- O3-NaScO2: NEVPT2 energy of Cr³⁺'s ⁴T2 band 2.005 eV, energy of Cr³⁺'s ⁴T1(F) band 3.01 eV
- spinel zinc indate in Fd-3m: NEVPT2 energy of Cr³⁺'s ⁴T2 band 2.078 eV, energy of Cr³⁺'s ⁴T1(F) band 3.09 eV